DFT-PBE predicts that ordered Si₀.₅Ge₁.₅N₂O (P1) has a ΔE_mix vs. Cmc21 Si₂N₂O and Cmc21 Ge₂N₂O of 2.475 meV atom⁻¹.
RPBE gives Si3GeN4O2 (P1) (remark: doubtful: it includes the strain energy of another functional's geometry) a ΔE_mix vs. Cmc21 Si₂N₂O and Cmc21 Ge₂N₂O of 3.203 meV atom⁻¹.